DFT results

Cd₅HgTe₆ (C2) by PBEsol => electron effective mass 0.03 m_0
Li2B2Se3S (C2) by PBEsol => electron effective mass 0.40 m_0
La₂SeF₂Cl₂ (R3̄m) by vdW-DF2 (remark: doubtful) => electron effective mass 7.18 m_0
Ba₄Ca₂SnGeTe₈ (C2/m) by mBEEF (remark: doubtful) => electron effective mass 0.31 m_0